| formula | space group | system | theory | remark | result |
|---|---|---|---|---|---|
| 1T-PtTe2 | - | - | DFT (LDA) | - | density of states within about 0.4 eV of the Fermi level 0.387 states/eV per atom |
| Sr2CrHfO6 | Fm-3m, No. 225 | point defect Rh_Cr, 1-in-4 replacement | DFT-PBEsol | - | density of states within about 0.4 eV of the Fermi level 0.312 states/eV per atom; spin polarisation near the Fermi level 83.69 %; net spin moment of the cell 5 μB; largest spin moment on one atom 1.757 μB |
| PbSn2O3 | P21/m | (010) surface, 5.9 Å film | HSE06@PBE | - | theoretical band gap 1.6 eV |
| CrWN2 | Pmm2 | - | DFT-PBE | doubtful | volume 9 Å³/atom |